Calculated properties

According to HSEsol, the (1 1 0) surface plane of cubic ordered RuGe0.5Si0.5 in Fm-3m (6.3-Å-thick slab) (remark: doubtful: it includes the strain energy of another functional's geometry) has a surface formation energy of 1.97 J/m².
At the PBEsol+D3(BJ) level, the (1 0 0) surface plane of tetragonal Ca1 Ga4 in I4/mmm (13.0-Å-thick slab) (remark: doubtful: it includes the strain energy of another functional's geometry) shows a surface formation energy of 1.11 J/m².
At the r2SCAN level, the (11-20) surface plane of rhombohedral KO3I (12.3-Å-thick slab) shows a surface formation energy of 0.18 J/m².
According to PET-MAD-S 1.6+D3(BJ) (machine-learned potential), the (1 0 1) surface plane of tetragonal Br2 Cl4 Rb2 Zr1 in I4/m (6.0-Å-thick slab) has a surface formation energy of 0.14 J/m².